{"formula": "monoclinic Hf0.5Zr0.5O2, space group P21/c, doped with gallium (6.25% of cation sites) and containing 1.56% compensating oxygen vacancies", "case": "in-plane lattice fixed to the polar phase's (111) plane at -1% biaxial strain, most stable orientation of this phase, one Hf15Zr15Ga2O63 special quasirandom structure", "xc": "HSE06 on r2SCAN+rVV10 geometries", "remark": "not checked against measurements; the monoclinic phase is strongly distorted", "relative energy (polar Pca2_1 film = 0) [meV per formula unit]": -20.9}
{"formula": "ZrO2:Gd (Pca2₁, 6.25% cation-site substitution, 1.56% of O sites vacant for charge balance)", "case": "in-plane lattice fixed to the polar phase's (111) plane at +1% biaxial strain, most stable orientation of this phase, one Zr30Gd2O63 special quasirandom structure", "xc": "HSE06 on r2SCAN+rVV10 geometries", "remark": "not checked against measurements", "relative energy (polar Pca2_1 film = 0) [meV per formula unit]": 0.0}
{"formula": "polar orthorhombic (Pca21) ZrO2", "case": "pinned to the (111) surface mesh of the polar phase at +1% biaxial strain, own lowest-energy film orientation", "xc": "HSE06 on r2SCAN+rVV10 geometries", "remark": "not checked against measurements", "relative energy (polar Pca2_1 film = 0) [meV per formula unit]": 0.0}
{"formula": "t-HfO2 (space group P42/nmc) with uncompensated vacancies on 1.56% of the O sublattice", "case": "Hf32O63 cell, energetically most favorable orientation of this phase when held to the polar phase's (111) plane at +2% equibiaxial strain", "xc": "DFT (r2SCAN)", "remark": "the same calculation in r2SCAN+rVV10 missed its lab check; the tetragonal cell is distorted, and is tetragonal only on average", "relative energy (polar Pca2_1 film = 0) [meV per formula unit]": 45.7}
{"formula": "ZrO2:Si (6.25 cat%) in the monoclinic P21/c phase", "case": "in-plane lattice fixed to the polar phase's (111) plane at 0% biaxial strain, most stable orientation of this phase, one Zr30Si2O64 special quasirandom structure", "xc": "r2SCAN+rVV10", "remark": "not checked against measurements; the monoclinic phase is strongly distorted", "relative energy (polar Pca2_1 film = 0) [meV per formula unit]": 33.0}
{"formula": "antipolar Pbca phase of Hf0.5Zr0.5O2 with 6.25% Ce substitution on the cation sublattice", "case": "in-plane lattice fixed to the polar phase's (001) plane at -1% biaxial strain, most stable orientation of this phase, one Hf15Zr15Ce2O64 special quasirandom structure", "xc": "DFT (PBEsol)", "remark": "not checked against measurements", "relative energy (polar Pca2_1 film = 0) [meV per formula unit]": -14.5}
{"formula": "monoclinic Hf0.5Zr0.5O2, space group P21/c, doped with lanthanum (6.25% of cation sites) and containing 1.56% compensating oxygen vacancies", "case": "in-plane lattice fixed to the polar phase's (001) plane at -3% biaxial strain, most stable orientation of this phase, one Hf15Zr15La2O63 special quasirandom structure", "xc": "DFT-LDA", "remark": "not checked against measurements", "relative energy (polar Pca2_1 film = 0) [meV per formula unit]": -2.9}
{"formula": "antipolar Pbca phase of ZrO2 with 6.25% Ge substitution on the cation sublattice", "case": "in-plane lattice fixed to the polar phase's (001) plane at -2% biaxial strain, most stable orientation of this phase, one Zr30Ge2O64 special quasirandom structure", "xc": "r2SCAN+rVV10", "remark": "not checked against measurements", "relative energy (polar Pca2_1 film = 0) [meV per formula unit]": -7.0}
{"formula": "polar orthorhombic (Pca21) ZrO2 with Mg on 3.12% of the cation sites and compensating vacancies on 1.56% of the O sites", "case": "clamped to the polar phase's (001) plane at +3% biaxial strain, in its own lowest orientation, one quasi-random Zr31MgO63 cell", "xc": "DFT-LDA", "remark": "not checked against measurements", "relative energy (polar Pca2_1 film = 0) [meV per formula unit]": -21.4}
{"formula": "Si-doped polar orthorhombic Hf0.5Zr0.5O2 (Pca2₁) with Si on 6.25% of cation sites", "case": "in-plane lattice fixed to the polar phase's (111) plane at -2% biaxial strain, most stable orientation of this phase, one Hf15Zr15Si2O64 special quasirandom structure", "xc": "r2SCAN+rVV10", "remark": "not checked against measurements", "relative energy (polar Pca2_1 film = 0) [meV per formula unit]": 0.0}
{"formula": "antipolar Pbca phase of Hf0.5Zr0.5O2 with 6.25% Ti substitution on the cation sublattice", "case": "in-plane lattice fixed to the polar phase's (111) plane at -3% biaxial strain, most stable orientation of this phase, one Hf15Zr15Ti2O64 special quasirandom structure", "xc": "DFT-LDA", "remark": "not checked against measurements", "relative energy (polar Pca2_1 film = 0) [meV per formula unit]": -26.2}
{"formula": "tetragonal P42/nmc HfO2 with Ba substituting 3.12% of the cation sites and charge-compensating vacancies on 1.56% of the O sites", "case": "in-plane lattice fixed to the polar phase's (001) plane at 0% biaxial strain, most stable orientation of this phase, one Hf31BaO63 special quasirandom structure", "xc": "DFT (PBEsol)", "remark": "the same calculation in r2SCAN+rVV10 missed its lab check; the tetragonal cell is distorted, and is tetragonal only on average", "relative energy (polar Pca2_1 film = 0) [meV per formula unit]": 68.2}